Calculated properties

When HfTi [Cmcm, no. 63] is calculated with r²SCAN, the formation energy is 0.0 eV/atom. When ZrTi3N4 [Cmmm, no. 65] is calculated with r²SCAN, the formation energy is -1.9 eV/atom. We ran r²SCAN on YFe2Ge2 [I4/mmm] and found that its formation energy is -0.5 eV/atom. When CrSn15Te16 [Im-3m, no. 229] is calculated with r²SCAN+rVV10, the formation energy is -0.3 eV/atom. When LiMn6Ge6 [P6/mmm] is calculated with r²SCAN, the formation energy is -0.2 eV/atom. We ran r²SCAN on Mn4Fe3Al [Immm] and found that its formation energy is 0.0 eV/atom. We ran r²SCAN+rVV10 on BaTeSe2 [Pm, no. 6] and found that its formation energy is -1.2 eV/atom. We ran r²SCAN on Cu2AgSn [P63/mmc] and found that its formation energy is 0.1 eV/atom. When Nb8Ga [Fmmm, no. 69] is calculated with r²SCAN, the formation energy is -0.1 eV/atom. We ran r²SCAN on Sc3TaN4 [R-3m, no. 166] and found that its formation energy is -2.0 eV/atom. We ran r²SCAN on CaNi2Al3 [P6/mmm, no. 191] and found that its formation energy is -0.5 eV/atom. When Cd11Zn4PtTe16 [I-42m, no. 121] is calculated with HSEsol, the formation energy is -0.5 eV/atom. When Ba2V3O9 [Cc] is calculated with r²SCAN+U, the formation energy is -2.9 eV/atom. When ZnInSbTe [R3m, no. 160] is calculated with r²SCAN+rVV10, the formation energy is -0.3 eV/atom. We ran PBEsol on HfTa2C3 [P-3m1, no. 164] and found that its formation energy is -0.8 eV/atom. We ran r²SCAN+rVV10 on Ga4As3N [P-43m] and found that its formation energy is -0.3 eV/atom.